Calculated properties

1. monoclinic BaSrTiF6 in C2/m: r2SCAN+U maximum magnetic moment on an individual atom 0.91 μ_B, saturation magnetic polarisation Js 0.00 T, min(E_non-FM) − EFM -118 meV per magnetic atom
2. monoclinic TiGeO4 in P2_1/c: AFQMC on the volume (with the RPA's size correction) bulk modulus from auxiliary-field quantum Monte Carlo 239 GPa, volume from auxiliary-field quantum Monte Carlo 9.85 Å³/atom, relative AFQMC correction to the equilibrium volume -0.1 %
3. tetragonal Ga6Se in P4/mmm: DFT (r2SCAN) net spin moment 0.0 μB/atom
4. orthorhombic NdCrS3 in Pnma: a test of r2SCAN's magnetic order (no splitting calculated) mean AM spin splitting at the HSE06 level 0.000 eV
5. ScTiFe2 in Cmcm: DFT-PBEsol theoretical density 6.36 g cm⁻³, signed distance to the hull of all other phases (positive above) 104 meV atom⁻¹, DOS(EF) 0.86 per eV per atom
6. orthorhombic Mg2HgCdTe4 in Pmn2_1: AMSET (on r2SCAN's bands) μe in the photovoltaic cell 204.4 cm2/V·s, hole mobility in the cell 18.8 cm2/V·s
7. orthorhombic Fe2As (diiron arsenide) in Amm2: DFT (r2SCAN) maximum magnetic moment on an individual atom 2.93 μ_B, saturation magnetic polarisation Js 0.00 T, magnitude of the spin polarisation P at the Fermi energy 0.00 %, min(E_non-FM) − EFM -26 meV per magnetic atom [observed: Fe2As (Cu2Sb type, P4/nmm): ordered moment 2.05 μB (for Fe, site M(II))]
8. LaRuF7 in P21/c: r2SCAN+rVV10 volume per atom 13 Å³/atom
9. monoclinic InSbO3 in P2_1/c: r2SCAN+rVV10 volume per atom 14 Å³/atom
10. monoclinic Mn5Fe2S8 in Cm: r2SCAN, by a search for non-collinear orders total magnetization from a noncollinear calculation 10.71 μB per formula unit
11. CoSc2ZrO6 in P1: r2SCAN+U volume per atom 12 Å³/atom
12. zinc silicate-III in Pnma: DFT-PBEsol elastic shear modulus 37 GPa, E-modulus 96 GPa
13. monoclinic TeS7 in P2_1, carriers: holes: HSE06 with spin-orbit coupling where it matters, averaged at 300 K, over all directions direction-averaged hole mass from HSE06 1.47 m0
14. monoclinic AlHf3N5 in Pm: DFT (r2SCAN) net spin moment 0.0 μB/atom
15. monoclinic Be2Al6O11 in P2_1: DFT (r2SCAN) net spin moment 0.0 μB/atom
16. monoclinic Cs3SiSe3 in C2/m: DFT (r2SCAN) elastic shear modulus 10 GPa, E-modulus 25 GPa
17. orthorhombic Co3AsP in Pmm2: r2SCAN+rVV10 ΔHf -0.2 eV atom⁻¹
18. hexagonal Sr3NiSi5 in P-62m: DFT (r2SCAN) ΔHf -0.6 eV atom⁻¹
19. monoclinic Mg3VO4 in P2/c: r2SCAN+U volume per atom 10 Å³/atom
20. orthorhombic Cr5B2 in Cmmm: DFT (r2SCAN) ΔHf -0.2 eV atom⁻¹
21. tetragonal BaNbN2 in P4/nmm: DFT (r2SCAN) theoretical density 6.18 g cm⁻³, signed distance to the hull of all other phases (positive above) 124 meV atom⁻¹, DOS(EF) 0.38 per eV per atom
22. perovskite CaNbO3 (110): DFT (r2SCAN) surface energy 1.4 J/m2
23. tetragonal Cu4HfO4 in I4_1/a: DFT (r2SCAN) net spin moment 0.0 μB/atom
24. MgBe12C5N2 in R-3m: diffusion Monte Carlo on cohesion (with LDA's fixed nodes) cohesive energy E_coh from diffusion quantum Monte Carlo 5.00 eV atom⁻¹
25. orthorhombic Ni2IrO4 in Immm: r2SCAN+U computed energy gap 0.2 eV
26. monoclinic LaSc3S6 in P2_1/c, NSP calculation: r2SCAN+rVV10 theoretical density 3.52 g cm⁻³, E_coh 5.85 eV atom⁻¹
27. NiHfSe4 in P63/mmc: r2SCAN+rVV10 ΔHf -0.8 eV atom⁻¹
28. tetragonal Mn4OsIr2Ga in P4/mmm: DFT (r2SCAN) compression modulus 185 GPa
29. InAlSe2S in Cc: r2SCAN+rVV10 computed Eg (direct) 2.21 eV
30. tetragonal FeRuO4 in I4_1md: DFT (r2SCAN) volume per atom 10 Å³/atom
31. monoclinic Na2CoSn5 in C2: DFT (r2SCAN) ΔHf 0.0 eV atom⁻¹
32. triclinic Bi2SnO4 in P-1: r2SCAN+rVV10 net spin moment 0.0 μB/atom